{"formula": "TiWP₂", "sg": "Imm2, #44", "case": "(103) facet", "xc": "DFT (r2SCAN)", "surface energy [J/m2]": 2.10}
{"formula": "NbNiH₃", "sg": "Cmcm, #63", "xc": "DFT (r2SCAN)", "volume [Å³/atom]": 7.2}
{"formula": "YRhTe", "sg": "F4̄3m, #216", "xc": "DFT (r2SCAN)", "bulk modulus [GPa]": 106}
{"formula": "Y₄NiMn₃O₁₂", "sg": "P1̄, #2", "xc": "r2SCANh", "net moment [μB/atom]": 0.65}
{"formula": "WMoO₄", "sg": "Cmmm, #65", "xc": "r2SCAN+U", "bulk modulus [GPa]": 234}
{"formula": "L21 Co₂TiAl", "case": "(110) facet", "xc": "DFT (r2SCAN)", "work function [eV]": 4.51}
{"formula": "CuNi₃O₆", "sg": "Cmmm, #65", "xc": "DFT (r2SCAN)", "highest vibration at Γ, without the longitudinal shift [cm⁻¹]": 779}
{"formula": "MnAl₃", "sg": "P1̄, #2", "case": "(010) facet", "xc": "DFT (r2SCAN)", "surface energy [J/m2]": 1.17}
{"formula": "BiRu₂O₆", "sg": "P3̄1m, #162", "xc": "DFT (r2SCAN)", "bulk modulus [GPa]": 145}
{"formula": "Y₃Cu₂", "sg": "P4/mbm, #127", "case": "reaction: uptake_H2", "xc": "the RPA on a reaction (on r2SCAN's orbitals)", "energy given off on taking up H2 by the RPA [eV per molecule]": 2.42}
{"formula": "Hf₇N₈", "sg": "P1̄, #2", "case": "(111̄) facet", "xc": "DFT (r2SCAN)", "work function [eV]": 2.52}
{"formula": "MnNi2", "sg": "I41/amd", "xc": "PBEsol+DMFT at 600 K with a fixed double counting, paramagnetic", "paramagnet's gap by DMFT [eV]": 0.0, "largest instantaneous local moment along one axis by DMFT [μB]": 3.66, "paramagnet's largest lasting local moment along one axis by DMFT [μB]": 3.50}